First-principles data

Q: What does r²SCAN+rVV10 give for the band of the scissor of CH2 bonded to two C (one mode per cell) at the reacting site before the step O-H* + O-Ru(EtCp)* → (O)2Ru* + EtCpH (earlier: Ru(EtCp)(dmpd) binds at O-H and loses dmpd as Hdmpd; dmpd = 2,4-dimethylpentadienyl) on amorphous SiO2 with 4.1 OH/nm² (in-plane cell area of 1.5 nm²) (remark: such values missed their lab check in r2SCAN+rVV10; one small patch, and a learned potential made the glass)?
A: The harmonic frequency is 1460 cm-1.